Simulation summary

When Cs2LiIrC6N6 in Fm-3m is calculated with GLLB-SC, the directionally averaged hole effective mass (harmonic mean) is 2.413 m₀.
We ran GLLB-SC on defect chalcopyrite Ga2CdSe4 and found that its directionally averaged hole effective mass (harmonic mean) is 0.391 m₀.
We ran r²SCAN on 51R-SiC in R3m (+1.5% biaxial strain in (0001), no Poisson relaxation) and found that its directionally averaged hole effective mass (harmonic mean) is 0.508 m₀, its total energy per atom referenced to zero strain is 8.758 meV atom⁻¹ and its average in-plane normal stress (+ tensile, − compressive) is 8.883 GPa. When unstrained SiC (α, hexagonal, P63mc) is measured, the hole mass is 1 m_e.
When SnCdO3 in Pnma is calculated with r²SCAN, the directionally averaged hole effective mass (harmonic mean) is 1.932 m₀.
We ran PBE on InGaAlP3 in P3m1 and found that its directionally averaged hole effective mass (harmonic mean) is 0.248 m₀.
When Tl3ClBr2 in P-6m2 is calculated with PBE, the directionally averaged hole effective mass (harmonic mean) is 0.433 m₀, the VRH shear modulus G is 5.43 GPa, the Young's modulus (Voigt–Reuss–Hill average) is 14.68 GPa, the elastic stiffness constant C11 is 19.93 GPa and the elastic stiffness constant C12 is 13.33 GPa.
When defect chalcopyrite ZnGa2Se4 in I-4 (+2.25% shear strain between [110] and [001]) is calculated with PBEsol, the directionally averaged hole effective mass (harmonic mean) is 0.281 m₀, the total energy per atom referenced to zero strain is 1.343 meV atom⁻¹ and the shear stress τ is 0.810 GPa.
We ran WC on SrZrO3 in Pm-3m (on the lattice of SrTiO3) and found that its directionally averaged hole effective mass (harmonic mean) is 0.558 m₀.
When Ca2HfZrO6 in P4/mmm is calculated with PBE (remark: doubtful), the directionally averaged hole effective mass (harmonic mean) is 1.280 m₀.
When TaK3O8 in I-42m is calculated with WC, the directionally averaged hole effective mass (harmonic mean) is 3.760 m₀.
We ran PBEsol on KNbO3 in Pm-3m (-1.6% uniaxial strain along [111]) (remark: doubtful) and found that its directionally averaged hole effective mass (harmonic mean) is 1.483 m₀.
We ran PBE+D3(BJ) on BiSbSTe2 in R3m (-1.2% isotropic strain within the (0001) plane) and found that its directionally averaged hole effective mass (harmonic mean) is 0.182 m₀, its total energy per atom referenced to zero strain is 2.059 meV atom⁻¹ and its average in-plane normal stress (+ tensile, − compressive) is -0.948 GPa.
When TiZrPb2O6 in P4mm (-1.2% isotropic strain within the (001) plane) is calculated with LDA, the directionally averaged hole effective mass (harmonic mean) is 0.515 m₀.
We ran PBEsol on ZnCdMgO3 in Cm and found that its directionally averaged hole effective mass (harmonic mean) is 0.511 m₀.
When NbTaO5 in Pm is calculated with LDA (remark: doubtful), the directionally averaged hole effective mass (harmonic mean) is 1.998 m₀.
We ran PBE+D3(BJ) on AlCuF2Cl2 in P4mm (remark: doubtful) and found that its directionally averaged hole effective mass (harmonic mean) is 3.407 m₀.
When willemite-II Si3N4 in I-43d (+2% isotropic strain within the (001) plane) is calculated with GFN1-xTB (tight binding) (remark: doubtful), the directionally averaged hole effective mass (harmonic mean) is 2.469 m₀.
We ran PBE on ZrSi3O8 in C222 (remark: doubtful) and found that its directionally averaged hole effective mass (harmonic mean) is 2.916 m₀.
We ran PBE on Bi2Na2S3Se in Imm2 and found that its directionally averaged hole effective mass (harmonic mean) is 0.158 m₀.
We ran r²SCAN on a sheet of Pb2SSe (remark: doubtful) and found that its directionally averaged hole effective mass (harmonic mean) is 0.141 m₀.
We ran r2SCAN+D3(BJ) on Cu3AgO2 in Cmce (+2% isotropic strain within the (001) plane) and found that its directionally averaged hole effective mass (harmonic mean) is 0.505 m₀.
We ran PBEsol on WPbO5 in Pm (using the HfWO5 cell parameters) (remark: doubtful) and found that its directionally averaged hole effective mass (harmonic mean) is 2.385 m₀.
When InGa3O6 in Cm (+1.2% biaxial strain in the (100) plane) is calculated with PBE (remark: doubtful), the directionally averaged hole effective mass (harmonic mean) is 0.611 m₀.
We ran LAK on β-Sn3N4 in P63/m (remark: doubtful) and found that its directionally averaged hole effective mass (harmonic mean) is 2.690 m₀.
We ran PBE on Pb3STe2 in I4/mmm (+0.8% isotropic strain within the (001) plane) and found that its directionally averaged hole effective mass (harmonic mean) is 0.165 m₀, its total energy per atom referenced to zero strain is 1.366 meV atom⁻¹ and its average in-plane normal stress (+ tensile, − compressive) is 0.842 GPa.
When SnCs4S4 in P-43m is calculated with PBEsol (remark: doubtful), the directionally averaged hole effective mass (harmonic mean) is 2.469 m₀.
We ran r²SCAN on Ge5Si9 in C2 (-0.8% isotropic strain within the (001) plane) and found that its directionally averaged hole effective mass (harmonic mean) is 0.187 m₀, its total energy per atom referenced to zero strain is 1.641 meV atom⁻¹ and its average in-plane normal stress (+ tensile, − compressive) is -1.571 GPa.
When BiSbSe2Te in R3m is calculated with PBE+D3(BJ), the directionally averaged hole effective mass (harmonic mean) is 0.126 m₀, the VRH shear modulus G is 24.44 GPa, the Young's modulus (Voigt–Reuss–Hill average) is 60.79 GPa, the elastic stiffness constant C11 is 83.56 GPa and the elastic stiffness constant C12 is 24.02 GPa.
When Cd5S2SeTe2 in I-4m2 is calculated with PBE, the directionally averaged hole effective mass (harmonic mean) is 0.162 m₀, the VRH shear modulus G is 14.96 GPa, the Young's modulus (Voigt–Reuss–Hill average) is 40.29 GPa, the elastic stiffness constant C11 is 69.65 GPa and the elastic stiffness constant C12 is 25.64 GPa.
When Mg3CdS2Se2 in P3m1 is calculated with PBE, the directionally averaged hole effective mass (harmonic mean) is 0.572 m₀.
We ran PBE+D3(BJ) on CsI in Fm-3m and found that its directionally averaged hole effective mass (harmonic mean) is 1.213 m₀.
When FeBi2ScO6 in R3 is calculated with PBE, the directionally averaged hole effective mass (harmonic mean) is 2.935 m₀ and the maximum site-projected spin moment is 3.727 μB.